Simulation summary

Formula & Symmetry & System & Theory & Magnetic transition temperature from a fit to HSE06 energies of spin configurations [K] \\
\hline
CrSBr & Pmmn & transition: either & HSE06 fit to orders, Monte Carlo & 141 \\